Calculated properties

the aqueous etch step in which H2O, aided by ethylenediamine (en), breaks the Si-O bond of the SiO2 model cluster Si(OH)3-OSi(OH)3 (3 additional explicit H₂O, etchant at 1 mol L⁻¹, associative reaction path) was studied in PBE0-D3(BJ)/SMD//B3LYP-D4 (remark: this method missed its lab check), where its Gibbs free energy of association of the separated reactants into the reactant complex at 25 °C equals -13.9 kJ/mol, its Gibbs energy of activation for TS1 measured from the separated reactants (Si-O formation and H transfer, 25 °C) equals 34.0 kJ/mol, its G(adduct intermediate) − G(separated reactants) at 25 °C equals 23.1 kJ/mol, its free energy of the second transition state (Si–O bond breaking) relative to the isolated reactants at 25 °C equals 38.9 kJ/mol and its relative free energy of the product complex (PC) at 25 °C, with the sum of the isolated reactants set to zero equals -11.7 kJ/mol.
the scission of the Si-N bond of Si(NH2)F2-N(SiH3)2 (a Si3N4 model cluster) by HF2⁻ in aqueous solution (3 additional explicit H₂O, etchant at 1 mol L⁻¹, associative reaction path) was studied in ωB97M-V/SMD//B3LYP-D4 (remark: this method missed its lab check), where its Gibbs free energy of association of the separated reactants into the reactant complex at 25 °C equals 28.1 kJ/mol, its G(TS1) − G(separated reactants) for Si–F formation at 25 °C equals 29.8 kJ/mol, its Gibbs free energy of the first intermediate (adduct) relative to the separated reactants at 25 °C equals -6.1 kJ/mol, its free energy at 25 °C of the second activated complex (2 hydrogen transfers) relative to the sum of the individual reactant free energies equals 7.7 kJ/mol, its ΔG of the second intermediate vs. separated reactants (adduct, 25 °C) equals -34.2 kJ/mol and its G(TS3, Si-O forming) − G(separated reactants) at 25 °C equals -9.2 kJ/mol.
acidic hydrolysis of [BF3-F]⁻ at the B-F bond by H3O⁺(aq) (extra explicit H2O: 3, etchant: 1 mol/L, pathway: direct, no adduct) was studied in LC-ωPBE-D3(BJ)/SMD//B3LYP-D4 (remark: this method missed its lab check), where its Gibbs free energy of association of the separated reactants into the reactant complex at 25 °C equals 31.0 kJ/mol, its ΔG‡ relative to separated reactants (B–O forming, B–F breaking, 2 H transfers, 25 °C) equals 134.4 kJ/mol and its relative free energy of the product complex (PC) at 25 °C, with the sum of the isolated reactants set to zero equals 54.4 kJ/mol.
the aqueous cleavage of the Sn-O bond of Sn(OH)3-OSn(OH)3 (a cluster model of SnO2) by HBr (3 further explicit waters, etchant at 1 mol/L, its parts already together, a path on which the metal first binds the new group) was studied in ωB97M-V/C-PCM//B3LYP-D4 (remark: this method missed its lab check; includes the metal's uptake of water; the metal may hold too few waters; forms with a further bridge, which can be much lower, were left out), where its Gibbs free energy of association of the separated reactants into the reactant complex at 25 °C equals -100.0 kJ/mol, its Gibbs energy of activation for TS1 measured from the separated reactants (Sn-Br formation and H transfer, 25 °C) equals -77.5 kJ/mol, its G(intermediate) − G(separated reactants) at 25 °C (bond intact, new non-aqua ligand on the metal) equals -146.8 kJ/mol, its free energy of the second transition state (Sn–O bond breaking) relative to the isolated reactants at 25 °C equals -98.9 kJ/mol and its relative free energy of the product complex (PC) at 25 °C, with the sum of the isolated reactants set to zero equals -98.6 kJ/mol.
Within ωB97M-V/SMD//B3LYP-D4, the aqueous cleavage of the Si-O bond of Si(OH)3-OSi(OH)3 (a cluster model of SiO2) by water (helped by H2SO4) (3 further explicit waters, etchant at 1 mol/L, its parts already together, associative path) (remark: this method missed its lab check) is found to have a Gibbs free energy of association of the separated reactants into the reactant complex at 25 °C of 7.2 kJ/mol, a Gibbs free energy of the first intermediate (adduct) relative to the separated reactants at 25 °C of 56.0 kJ/mol, a ΔG(separated reactants → TS2) at 25 °C (H transfer) of 70.8 kJ/mol, a ΔG of the second intermediate vs. separated reactants (adduct, 25 °C) of 69.9 kJ/mol, a ΔG(TS3, Si–O cleavage + H transfer) vs. separated reactants at 25 °C of 70.4 kJ/mol and a relative free energy of the product complex (PC) at 25 °C, with the sum of the isolated reactants set to zero of 37.5 kJ/mol.
Within ωB97M-V/SMD//B3LYP-D4, Si–N bond cleavage in Si(NH2)3-NHBH2 (a cluster model of SiBN) by HF in aqueous solution (3 additional explicit H₂O, etchant at 1 mol L⁻¹, associative reaction path) (remark: this method missed its lab check) is found to have a Gibbs free energy of association of the separated reactants into the reactant complex at 25 °C of 4.0 kJ/mol, a G(TS1) − G(separated reactants) for Si–F formation at 25 °C of 6.1 kJ/mol, a Gibbs free energy of the first intermediate (adduct) relative to the separated reactants at 25 °C of -45.7 kJ/mol, a ΔG‡ of TS2 measured from the separated reactants at 25 °C (Si–O formation with 2 H transfers) of 30.0 kJ/mol, a ΔG of the second intermediate vs. separated reactants (adduct, 25 °C) of -57.3 kJ/mol and a Gibbs free energy at 25 °C of the 3rd activated complex (Si-N bond scission plus 2 hydrogen transfers) minus that of the isolated reactants of 36.1 kJ/mol.
Within ωB97M-V/C-PCM//B3LYP-D4, acid-assisted Si–Cl hydrolysis of Si(OH)3-Cl in water (acid: H3O⁺) (3 additional explicit H₂O, etchant at 1 mol L⁻¹, associative reaction path) (remark: this method missed its lab check; probably too high, as the hydronium must stay beside the bond) is found to have a Gibbs free energy of association of the separated reactants into the reactant complex at 25 °C of 33.0 kJ/mol, a G(TS1) − G(separated reactants) for Si–O formation at 25 °C of 69.1 kJ/mol, a G(adduct intermediate) − G(separated reactants) at 25 °C of 70.5 kJ/mol, a G_rel of transition state 2 (H transfer and Si–Cl bond rupture, 25 °C, zero at the isolated reactants) of 64.6 kJ/mol and a relative free energy of the product complex (PC) at 25 °C, with the sum of the isolated reactants set to zero of 39.9 kJ/mol.
the aqueous cleavage of the Si-O bond of Si(C3H7)(OH)2-OSiH3 (a cluster model of a low-k film or a silane's monolayer) by acid hydrolysis with H3O⁺ (3 further explicit waters, etchant at 1 mol/L, associative path) was studied in PBE0-D3(BJ)/SMD//B3LYP-D4 (remark: this method missed its lab check; probably too high, as the hydronium must stay beside the bond), where its Gibbs free energy of association of the separated reactants into the reactant complex at 25 °C equals 24.7 kJ/mol, its G(adduct intermediate) − G(separated reactants) at 25 °C equals 90.7 kJ/mol, its G_rel of transition state 2 (H transfer and Si–O bond rupture, 25 °C, zero at the isolated reactants) equals 89.3 kJ/mol and its relative free energy of the product complex (PC) at 25 °C, with the sum of the isolated reactants set to zero equals 44.3 kJ/mol.
the aqueous cleavage of the Si-O bond of Si(OH)3-OCH3 (a cluster model of deposited SiO2) by HF (3 additional explicit H₂O, etchant at 1 mol L⁻¹, associative reaction path) was studied in ωB97M-V/C-PCM//B3LYP-D4 (remark: this method missed its lab check), where its Gibbs free energy of association of the separated reactants into the reactant complex at 25 °C equals 17.4 kJ/mol, its G(TS1) − G(separated reactants) for Si–F formation at 25 °C equals 70.1 kJ/mol, its Gibbs free energy of the first intermediate (adduct) relative to the separated reactants at 25 °C equals 41.5 kJ/mol, its free energy at 25 °C of the second activated complex (2 hydrogen transfers) relative to the sum of the individual reactant free energies equals 49.2 kJ/mol, its ΔG of the second intermediate vs. separated reactants (adduct, 25 °C) equals 17.0 kJ/mol and its ΔG(TS3, Si–O cleavage) vs. separated reactants at 25 °C equals 18.0 kJ/mol.
Within DLPNO-CCSD(T)/CBS//B3LYP-D4 plus ωB97M-V/SMD solvation, acid hydrolysis of the Si–C bond in the low-k organosilicate cluster model Si(OH)F2-CH3 by aqueous H3O⁺ (3 additional explicit H₂O, etchant at 1 mol L⁻¹, associative reaction path) (remark: this method missed its lab check; probably too high, as the hydronium must stay beside the bond) is found to have a Gibbs free energy of association of the separated reactants into the reactant complex at 25 °C of 33.8 kJ/mol, a G(adduct intermediate) − G(separated reactants) at 25 °C of 72.1 kJ/mol, a ΔG‡ of TS2 for Si–C cleavage with 3 H transfers at 25 °C, measured from the separated reactants of 202.1 kJ/mol and a relative free energy of the product complex (PC) at 25 °C, with the sum of the isolated reactants set to zero of -40.6 kJ/mol.
HF-induced splitting of Ge(OH)3-OGe(OH)3 (GeO2 model cluster) at its Ge–O bond with H3O⁺ as co-reactant under aqueous conditions (1 M pre-complexed etchant, +3 explicit H2O, associative route) was studied in r2SCAN-D4/SMD//B3LYP-D4 (remark: this method missed its lab check), where its Gibbs free energy of association of the separated reactants into the reactant complex at 25 °C equals 13.3 kJ/mol, its G(TS1) − G(separated reactants) for Ge–F formation at 25 °C equals 25.8 kJ/mol, its Gibbs free energy of the first intermediate (adduct) relative to the separated reactants at 25 °C equals 6.9 kJ/mol, its ΔG of the second intermediate vs. separated reactants (adduct, 25 °C) equals 3.4 kJ/mol, its ΔG(TS3, Ge–O cleavage) vs. separated reactants at 25 °C equals 19.8 kJ/mol and its relative free energy of the product complex (PC) at 25 °C, with the sum of the isolated reactants set to zero equals 14.6 kJ/mol.
water-induced Si–Si bond scission in the SiH2F-SiH3 cluster model of silicon in aqueous solution (associative mechanism, in pure water, 3 extra water molecules treated explicitly) was studied in DLPNO-CCSD(T)/CBS//B3LYP-D4 plus ωB97M-V/SMD solvation (remark: this method missed its lab check), where its Gibbs free energy of association of the separated reactants into the reactant complex at 25 °C equals 21.0 kJ/mol, its Gibbs free energy of the first intermediate (adduct) relative to the separated reactants at 25 °C equals 83.8 kJ/mol, its relative Gibbs energy ΔG of INT2 (bond cleaved, incoming group bound to the central atom, 25 °C, separated reactants as zero) equals 94.7 kJ/mol, its relative free energy of TS3 (3 H transfers, 25 °C, isolated reactants = 0) equals 94.7 kJ/mol and its relative free energy of the product complex (PC) at 25 °C, with the sum of the isolated reactants set to zero equals -88.8 kJ/mol.
Within r2SCAN-D4/SMD//B3LYP-D4, OH⁻-mediated Si–O cleavage of Si(OH)3-OGe(OH)3, a cluster model of oxidized SiGe, in aqueous solution (3 additional explicit H₂O, etchant at 1 mol L⁻¹, associative reaction path) (remark: this method missed its lab check) is found to have a Gibbs free energy of association of the separated reactants into the reactant complex at 25 °C of -36.8 kJ/mol, a Gibbs energy of activation for TS1 measured from the separated reactants (Si-O formation and H transfer, 25 °C) of 11.9 kJ/mol, a G(adduct intermediate) − G(separated reactants) at 25 °C of -8.7 kJ/mol, a free energy of the second transition state (Si–O bond breaking) relative to the isolated reactants at 25 °C of 12.2 kJ/mol and a relative free energy of the product complex (PC) at 25 °C, with the sum of the isolated reactants set to zero of -30.0 kJ/mol.
the solution-phase Si-Si bond oxidation of Si(SiH3)2(OH)-SiH3 (Si cluster model, oxidizer: H2O2, solvent: water) (no further explicit waters, etchant at 1 mol/L, one-step oxidation) was studied in ωB97M-V/SMD//B3LYP-D4 (remark: this method missed its lab check), where its Gibbs free energy of association of the separated reactants into the reactant complex at 25 °C equals 21.5 kJ/mol and its relative free energy of the product complex (PC) at 25 °C, with the sum of the isolated reactants set to zero equals -511.3 kJ/mol.
Within r2SCAN-D4/SMD//B3LYP-D4, the aqueous cleavage of the Si-H bond of Si(OSiH3)3-H (a cluster model of silicon's native oxide) by water (helped by H3PO4) (3 additional explicit H₂O, etchant at 1 mol L⁻¹, associative reaction path) (remark: this method missed its lab check) is found to have a Gibbs free energy of association of the separated reactants into the reactant complex at 25 °C of 31.8 kJ/mol, a G(adduct intermediate) − G(separated reactants) at 25 °C of 78.2 kJ/mol, a G_TS2 − ΣG(isolated reactants) at 25 °C (cleavage of the Si–H bond accompanied by 2 H transfers) of 90.3 kJ/mol and a relative free energy of the product complex (PC) at 25 °C, with the sum of the isolated reactants set to zero of -63.8 kJ/mol.
the Si–O cleavage reaction Si(CH3)(OH)2–OSiH3 + HF + H3PO4 in water (cluster model of low-k OSG) (1 M pre-complexed etchant, +3 explicit H2O, associative route) was studied in PBE0-D3(BJ)/SMD//B3LYP-D4 (remark: this method missed its lab check), where its Gibbs free energy of association of the separated reactants into the reactant complex at 25 °C equals 17.4 kJ/mol, its Gibbs energy of activation for TS1 measured from the separated reactants (Si-F formation and H transfer, 25 °C) equals 65.6 kJ/mol, its Gibbs free energy of the first intermediate (adduct) relative to the separated reactants at 25 °C equals 52.1 kJ/mol, its ΔG of the second intermediate vs. separated reactants (adduct, 25 °C) equals 58.6 kJ/mol and its relative free energy of the product complex (PC) at 25 °C, with the sum of the isolated reactants set to zero equals 12.9 kJ/mol.
the aqueous cleavage of the Si-O bond of SiH2(OH)-OSiH3 (a cluster model of hydrogen silsesquioxane) by HF (3 further explicit waters, etchant at 1 mol/L, associative path) was studied in ωB97M-V/SMD//B3LYP-D4 (remark: this method missed its lab check), where its Gibbs free energy of association of the separated reactants into the reactant complex at 25 °C equals 22.1 kJ/mol, its ΔG_TS1 vs. isolated reactants (Si–F bond making plus 2 H transfers, T = 25 °C) equals 47.2 kJ/mol, its Gibbs free energy of the first intermediate (adduct) relative to the separated reactants at 25 °C equals 42.3 kJ/mol, its ΔG of the second intermediate vs. separated reactants (adduct, 25 °C) equals 29.9 kJ/mol and its relative free energy of the product complex (PC) at 25 °C, with the sum of the isolated reactants set to zero equals 17.7 kJ/mol.
Si–O bond cleavage in Si(OSiH3)F2-OSiH3 (a cluster model of SiO2) by H2SO4 in aqueous solution (1 M pre-complexed etchant, +3 explicit H2O, associative route) was studied in r2SCAN-D4/SMD//B3LYP-D4 (remark: this method missed its lab check), where its Gibbs free energy of association of the separated reactants into the reactant complex at 25 °C equals 33.4 kJ/mol, its G(TS1) − G(separated reactants) for Si–O formation at 25 °C equals 58.9 kJ/mol, its Gibbs free energy of the first intermediate (adduct) relative to the separated reactants at 25 °C equals 51.3 kJ/mol, its ΔG of the second intermediate vs. separated reactants (adduct, 25 °C) equals 69.0 kJ/mol and its relative free energy of the product complex (PC) at 25 °C, with the sum of the isolated reactants set to zero equals 50.2 kJ/mol.
Within ωB97M-V/C-PCM//B3LYP-D4, F⁻-induced Ta–N scission under aqueous conditions in the TaO(OH)2-NHTaO(OH)2 cluster model of an oxidized tantalum nitride surface (extra explicit waters: 3, etchant: 1 M, path: new group binds to the metal first) (remark: this method missed its lab check; includes the metal's uptake of water; the metal may hold too few waters; forms with a further bridge, which can be much lower, were left out) is found to have a Gibbs free energy of association of the separated reactants into the reactant complex at 25 °C of -93.7 kJ/mol, a Gibbs energy of activation for TS1 measured from the separated reactants (Ta-F formation and H transfer, 25 °C) of -80.2 kJ/mol, a G(intermediate) − G(separated reactants) at 25 °C (bond intact, new non-aqua ligand on the metal) of -195.7 kJ/mol, a free energy of the second transition state (Ta–N bond breaking) relative to the isolated reactants at 25 °C of -141.3 kJ/mol and a relative free energy of the product complex (PC) at 25 °C, with the sum of the isolated reactants set to zero of -203.8 kJ/mol.
Within PBE0-D3(BJ)/SMD//B3LYP-D4, the aqueous cleavage of the Si-H bond of Si(BH3⁻)(SiH3)(OH)-H (a cluster model of silicon with boron) by HF2⁻ (3 further explicit waters, etchant at 1 mol/L, direct path with no adduct) (remark: this method missed its lab check; continuum solvation is poor at so high a charge) is found to have a Gibbs free energy of association of the separated reactants into the reactant complex at 25 °C of 24.9 kJ/mol, a Gibbs energy of the activated complex minus that of the isolated reactants at 25 °C (Si–F formation and Si–H rupture with transfer of hydrogen) of 100.1 kJ/mol and a relative free energy of the product complex (PC) at 25 °C, with the sum of the isolated reactants set to zero of -52.3 kJ/mol.
the aqueous cleavage of the Si-H bond of Si(SiH3)3-H (a cluster model of silicon) by HF with acetic acid (3 additional explicit water molecules, 1 M preassociated etchant, direct pathway without adduct formation) was studied in LC-ωPBE-D3(BJ)/SMD//B3LYP-D4 (remark: this method missed its lab check), where its Gibbs free energy of association of the separated reactants into the reactant complex at 25 °C equals 23.0 kJ/mol, its ΔG‡ vs. separated reactants (Si–F formation, Si–H cleavage, 5 H transfers, 25 °C) equals 91.9 kJ/mol and its relative free energy of the product complex (PC) at 25 °C, with the sum of the isolated reactants set to zero equals -16.3 kJ/mol.
HF2⁻ attack on a Ge(OH)3-SnH3 cluster representing GeSn with Ge–Sn bond rupture in aqueous medium (3 additional explicit H₂O, etchant at 1 mol L⁻¹, associative reaction path) was studied in LC-ωPBE-D3(BJ)/SMD//B3LYP-D4 (remark: this method missed its lab check), where its Gibbs free energy of association of the separated reactants into the reactant complex at 25 °C equals 22.9 kJ/mol, its G(TS1) − G(separated reactants) for Ge–F formation at 25 °C equals 44.0 kJ/mol, its Gibbs free energy of the first intermediate (adduct) relative to the separated reactants at 25 °C equals 38.8 kJ/mol, its free energy of the second transition state (Ge–Sn bond breaking) relative to the isolated reactants at 25 °C equals 128.6 kJ/mol, its relative Gibbs energy ΔG of INT2 (bond cleaved, incoming group bound to the central atom, 25 °C, separated reactants as zero) equals 116.9 kJ/mol and its free energy of the third transition state (Ge–F bond forming, hydrogen transfer) with respect to the isolated reactants at 25 °C equals 130.7 kJ/mol.
hydrolysis of the Si–N bond in the silicon nitride cluster model SiH(OH)2-NHSiH3 by water in aqueous solution (adduct-free direct route in pure H₂O, 3 explicit waters in addition to the reactants) was studied in DLPNO-CCSD(T)/CBS//B3LYP-D4 plus ωB97M-V/SMD solvation (remark: this method missed its lab check), where its Gibbs free energy of association of the separated reactants into the reactant complex at 25 °C equals 16.5 kJ/mol, its ΔG‡ relative to separated reactants (Si–O forming, Si–N breaking, 3 H transfers, 25 °C) equals 91.8 kJ/mol and its relative free energy of the product complex (PC) at 25 °C, with the sum of the isolated reactants set to zero equals -14.0 kJ/mol.
Within PBE0-D3(BJ)/SMD//B3LYP-D4, the oxidation of the Ga–As bond in the GaAs cluster model Ga(OH)2(H2O)-AsH2 by HO2⁻ in water (with 3 extra water molecules treated explicitly, 1 mol L⁻¹ etchant, oxidation via a multistep mechanism) (remark: this method missed its lab check; includes the metal's uptake of water; the metal may hold too few waters) is found to have a Gibbs free energy of association of the separated reactants into the reactant complex at 25 °C of -44.0 kJ/mol, a Gibbs energy of the first transition state relative to the separated reactants (As-O forms, O-O breaks and 2 H transfers, 25 °C) of 36.5 kJ/mol, a Gibbs energy of the first intermediate relative to the separated reactants (with the bond whole and no new group other than water on the metal after the oxidant has split, 25 °C) of -294.3 kJ/mol, a Gibbs energy of the Ga–O bond-forming transition state (TS2) at 25 °C measured from the reactants at infinite separation of -261.4 kJ/mol, a Gibbs energy of the second intermediate relative to the separated reactants (with the bond whole and a new group other than water on the metal after the oxidant has split, 25 °C) of -266.6 kJ/mol and a Gibbs free energy at 25 °C of the 3rd activated complex (Ga-As bond scission plus 2 hydrogen transfers) minus that of the isolated reactants of -253.6 kJ/mol.